DFT results

formula  symmetry  method  formation energy relative to the convex hull [meV atom⁻¹]  atomisation energy per atom [eV per atom]  density [g/cm³]
triclinic NaZn₂(SO₃)₂(OH)·H₂O  P1̄, No. 2  r2SCAN+rVV10  88  3.98  3.34